DFT results

r²SCAN gives a neutral vacant Sr site (Va_Sr) in Sr2Cu4GeAs3 [P-4m2] (30-atom host supercell) a mean outward relaxation of the nearest neighbours around the defect of -0.047 angstrom and a largest host-atom relaxation distance of 0.121 angstrom.
r²SCAN gives a neutral vacant Cu site (Va_Cu) (next to 8 Al, 5 Cu and 1 Mn) in MnCu3Al4 intermetallic [P4/mmm] (32-atom host supercell) a mean outward relaxation of the nearest neighbours around the defect of -0.051 angstrom and a largest host-atom relaxation distance of 0.118 angstrom.
r²SCAN gives a neutral As vacancy (4-fold site) in Sr2Pd4GeAs3 [P-4m2] (30-atom cell) a mean outward relaxation of the nearest neighbours around the defect of -0.017 angstrom and a largest host-atom relaxation distance of 0.090 angstrom.
r2SCAN+D3(BJ) predicts that a neutral vacant Hf site (Va_Hf) (site 2 of 2) in ordered Hf0.8Zr0.2Se2 [C2/m] (45-atom host supercell) (remark: doubtful: the cell, or its vacuum, may be too small for this result) has a mean outward relaxation of the nearest neighbours around the defect of 0.042 angstrom and a largest host-atom relaxation distance of 0.642 angstrom.
r²SCAN gives a neutral Sn-on-Ge antisite (Sn_Ge) (site 4 of 5) in Sn2Ge5Se2Te5 [Cm] (42-atom host supercell) a mean outward relaxation of the nearest neighbours around the defect of 0.087 angstrom and a largest host-atom relaxation distance of 0.115 angstrom.
r²SCAN predicts that a neutral vacant Co site (Va_Co) in scandium cobalt arsenide Sc5Co2As [Fmmm] (32-atom host supercell) has a mean outward relaxation of the nearest neighbours around the defect of -0.089 angstrom and a largest host-atom relaxation distance of 1.126 angstrom.
r²SCAN gives a neutral vacant Pd site (Va_Pd) in palladium gold silicide Pd2AuSi4 [R-3m] (28-atom host supercell) a mean outward relaxation of the nearest neighbours around the defect of -0.130 angstrom and a largest host-atom relaxation distance of 0.704 angstrom.
HSE predicts that a neutral Ga-on-Al antisite (Ga_Al) (next to 2 P and 2 Sb) in Ga3Al2P4Sb [Imm2] (50-atom host supercell) has a mean outward relaxation of the nearest neighbours around the defect of -0.001 angstrom and a largest host-atom relaxation distance of 0.013 angstrom.
r²SCAN gives a neutral vacant Te site (Va_Te) in CdZn2S2Te [P3m1] (24-atom host supercell) a mean outward relaxation of the nearest neighbours around the defect of -0.299 angstrom and a largest host-atom relaxation distance of 0.560 angstrom.
GGA-PBEsol gives a neutral Zr-on-Hf antisite (Zr_Hf) in ordered Hf0.5Zr0.5 [P-6m2] (biaxial ε∥ = +3% on (0001), 36 atoms/cell) a mean outward relaxation of the nearest neighbours around the defect of 0.010 angstrom and a largest host-atom relaxation distance of 0.012 angstrom.
r²SCAN predicts that a neutral Al-on-In antisite (Al_In) in ordered In0.25Al0.75N [Cmmm] (32-atom host supercell) has a mean outward relaxation of the nearest neighbours around the defect of -0.125 angstrom and a largest host-atom relaxation distance of 0.146 angstrom.
r²SCAN predicts that a neutral vacant Ta site (Va_Ta) in tantalum molybdenum carbide TaMoC2 [P-3m1] (36-atom host supercell) has a mean outward relaxation of the nearest neighbours around the defect of 0.124 angstrom and a largest host-atom relaxation distance of 0.136 angstrom.
HSE gives a neutral Br-on-Pb antisite (Br_Pb) in BaPbHgO2Br2 [Cm] (28-atom host supercell) a mean outward relaxation of the nearest neighbours around the defect of 0.055 angstrom and a largest host-atom relaxation distance of 0.321 angstrom.
r²SCAN predicts that a neutral vacant Zr site (Va_Zr) (site 1 of 3) in hafnium zirconium carbide Hf2Zr5C7 [R-3m] (42-atom host supercell) has a mean outward relaxation of the nearest neighbours around the defect of 0.141 angstrom and a largest host-atom relaxation distance of 0.143 angstrom.
r²SCAN gives a neutral vacant C site (Va_C) (site 1 of 3) in Nb6C5N [P-31m] (36-atom host supercell) a mean outward relaxation of the nearest neighbours around the defect of 0.058 angstrom and a largest host-atom relaxation distance of 0.118 angstrom.
r²SCAN gives a neutral vacant Zn site (Va_Zn) in ordered Mg0.75Zn0.25O [Imm2] (32-atom host supercell) a mean outward relaxation of the nearest neighbours around the defect of 0.132 angstrom and a largest host-atom relaxation distance of 0.169 angstrom.